{"formula": "tetragonal Cu₄Au", "sg": "#87", "case": "(110) face, 8.3 Å slab", "xc": "r²SCAN", "remark": "doubtful", "electronic density of states near the Fermi level (within about 0.2 eV) [states/eV per atom]": 0.332}
{"formula": "tetragonal AgY₃Mg₂", "sg": "#123", "case": "(110) face, 5.2 Å slab", "xc": "GGA-PBEsol", "remark": "doubtful", "electronic density of states near the Fermi level (within about 0.2 eV) [states/eV per atom]": 1.392}